Calculated properties

r2SCAN run on Co dopant at the fcc-Cu Σ7(111) twist GB, one segregated atom for every 1.16 nm² of boundary (remark: not checked against measurements) finished: ΔE_seg,FS from substitutional bulk Cu, minimum-energy site on either fracture surface, negative if bound = 0.01 eV
r2SCAN run on Zn at the Cu(111)/TiN(111) coincidence interface with N-terminated TiN, solute coverage 1 atom per 0.66 nm², 4:3 coincidence cell, 30° rotation, TiN strained -2.4% and -2.4% (remark: not checked against measurements; an idealized interface, with no sites tried inside the TiN) finished: free-surface segregation energy in copper, solute on the Cu fracture surface, referenced to a bulk substitutional site (negative if bound) = -0.24 eV
r2SCAN run on interfacial Mn in the Cu(111)/SiO₂(0001) coincidence interface (crystalline SiO₂, α-quartz structure, O-terminated), solute coverage 1 atom per 0.66 nm², 4:1 coincidence cell, 0° rotation, SiO₂ strained 2.8% and 2.8% (remark: not checked against measurements; an idealized interface, with no sites tried inside the SiO2; the fracture surfaces are metastable; the conductor would break within itself first; the bare oxygen-rich face may have a lower form) finished: free-surface segregation energy in copper, solute on the Cu fracture surface, referenced to a bulk substitutional site (negative if bound) = -0.24 eV
r2SCAN run on tin at the coincidence interface of copper (111) with silicon-terminated 3C-SiC(111), solute coverage 1 atom per 0.72 nm², 13:9 coincidence cell, 13.9° rotation, SiC strained -1.4% and -1.4% (remark: not checked against measurements; an idealized interface, with no sites tried inside the SiC; the conductor would break within itself first; includes a transfer of charge that parted faces wouldn't have) finished: ΔE_seg (free surface) for a solute moving from a bulk Cu substitutional site onto the SiC fracture surface, negative if bound = -1.96 eV
r2SCAN run on hafnium at the coincidence interface joining Cu(111) to bcc Ta(110), area per solute 0.78 nm², surface cell ratio 14:10, relative rotation 10.2°, residual Ta strain 3.1% / -2.7% (remark: not checked against measurements; an idealized interface, with no sites tried inside the Ta; the conductor would break within itself first) finished: free-surface segregation energy in copper, solute on the Cu fracture surface, referenced to a bulk substitutional site (negative if bound) = -0.17 eV
r2SCAN run on P at the Cu(111)/TaN(0001) coincidence interface with N-terminated WC-type TaN, solute coverage 1 atom per 0.66 nm², 4:3 coincidence cell, 30° rotation, TaN strained -0.6% and -0.6% (remark: not checked against measurements; an idealized interface, with no sites tried inside the TaN; the fracture surfaces are metastable) finished: ΔE_seg (free surface) for a solute moving from a bulk Cu substitutional site onto the TaN fracture surface, negative if bound = -1.45 eV